Simulation summary

At the HSE06+SOC level, holes in NH4AgMoS4 (I-4, No. 82) shows a thermoelectric power at 600 K and a carrier density of 1e+18 cm⁻³ of 768 μV K⁻¹, a thermoelectric power at 600 K and a carrier density of 1e+19 cm⁻³ of 570 μV K⁻¹, a thermoelectric power at 600 K and a carrier density of 1e+20 cm⁻³ of 371 μV K⁻¹ and a thermoelectric power at 600 K and a carrier density of 1e+21 cm⁻³ of 172 μV K⁻¹.
At the HSE06+SOC level, holes in V2O5 (vanadium pentoxide) (Fdd2, No. 43) (remark: The holes are so heavy that they may hop rather than move in bands, which the calculation assumes) shows a thermoelectric power at 600 K and a carrier density of 1e+18 cm⁻³ of 842 μV K⁻¹, a thermoelectric power at 600 K and a carrier density of 1e+19 cm⁻³ of 644 μV K⁻¹, a thermoelectric power at 600 K and a carrier density of 1e+20 cm⁻³ of 445 μV K⁻¹ and a thermoelectric power at 600 K and a carrier density of 1e+21 cm⁻³ of 245 μV K⁻¹.